Simulation summary

DFT (r2SCAN) predicts that Ti4SiN3 (space group P63/mmc, hexagonal) has a phonon-limited resistivity at 300 K along the most conductive direction (r2SCAN, with any spin-orbit correction) of 35.71 μΩ-cm.
DFT (r2SCAN) gives MgTi3N4 (space group Cmmm, orthorhombic) a phonon-limited resistivity at 300 K along the most conductive direction (r2SCAN, with any spin-orbit correction) of 29.04 μΩ-cm.
DFT (r2SCAN) gives Zr2MoIn (space group Fm-3m) (spin-orbit: if heavy) a phonon-limited resistivity at 300 K along the most conductive direction (r2SCAN, with any spin-orbit correction) of 35.39 μΩ-cm, a resistivity along the most resistive direction divided by that along the least resistive (r²SCAN, any spin-orbit correction included) of 1.00, a Ziman resistivity ρ_e-ph at T = 77 K (r²SCAN plus SOC correction, if any) of 5.82 μΩ-cm, a temperature coefficient of the phonon-limited resistivity at 300 K (r2SCAN, with any spin-orbit correction) of 0.358 % per K, a Drude relaxation time at 300 K (r2SCAN, with any spin-orbit correction) of 11.6 fs and a plasma energy ħω_p calculated with r2SCAN, including any SOC shift of 3.45 eV.
DFT (r2SCAN) predicts that Sc4TiN5 (space group C2/m, monoclinic) (spin-orbit: if heavy) has a phonon-limited resistivity at 300 K along the most conductive direction (r2SCAN, with any spin-orbit correction) of 16.79 μΩ-cm, a resistivity along the most resistive direction divided by that along the least resistive (r²SCAN, any spin-orbit correction included) of 1.35, a Ziman resistivity ρ_e-ph at T = 77 K (r²SCAN plus SOC correction, if any) of 0.87 μΩ-cm, a temperature coefficient of resistivity (TCR) due to electron-phonon scattering at 300 K of 0.501 % per K, a Drude relaxation time at 300 K (r2SCAN, with any spin-orbit correction) of 17.2 fs and a plasma energy ħω_p calculated with r2SCAN, including any SOC shift of 3.91 eV.